Computed values

* YMgAg₄ (C2/m, monoclinic): r²SCAN real part of the relative permittivity at 633 nm -7.6, optical dielectric constant (imaginary part, 633 nm) 12
* Mg3ZrRh3 (Cmmm): r²SCAN real part of the relative permittivity at 633 nm -1.4, optical dielectric constant (imaginary part, 633 nm) 17
* Mg₄Rh₃Au (R3̄m, rhombohedral): r²SCAN real part of the relative permittivity at 633 nm -9.3, optical dielectric constant (imaginary part, 633 nm) 19
* Nb2RuTe4 (C2/m): r²SCAN real part of the relative permittivity at 633 nm 10, optical dielectric constant (imaginary part, 633 nm) 14
* LaNb₂Os₂ (I4/mmm, tetragonal): r²SCAN real part of the relative permittivity at 633 nm 6.8, optical dielectric constant (imaginary part, 633 nm) 21
* VCrNiPt (Pmmm, orthorhombic): r²SCAN real part of the relative permittivity at 633 nm 8.2, optical dielectric constant (imaginary part, 633 nm) 36
* BaSrCa₂Rh (P4/mmm, tetragonal): r²SCAN real part of the relative permittivity at 633 nm -1.4, optical dielectric constant (imaginary part, 633 nm) 11
* SrZnGa₂Sn (Imm2, orthorhombic): r²SCAN real part of the relative permittivity at 633 nm -0.01, optical dielectric constant (imaginary part, 633 nm) 23
* Ca₂ScPd₉ (P4/mmm, tetragonal): r²SCAN real part of the relative permittivity at 633 nm 4.3, optical dielectric constant (imaginary part, 633 nm) 22
* Zr₃Ir₂PdZnAl₂ (Amm2, orthorhombic): r²SCAN real part of the relative permittivity at 633 nm 4.2, optical dielectric constant (imaginary part, 633 nm) 27
* La₂Ir₃ZnAl₄ (P4̄m2, tetragonal): r²SCAN real part of the relative permittivity at 633 nm -2.5, optical dielectric constant (imaginary part, 633 nm) 17
* Co₂CrGe (P4/mmm, tetragonal): r²SCAN real part of the relative permittivity at 633 nm 16, optical dielectric constant (imaginary part, 633 nm) 18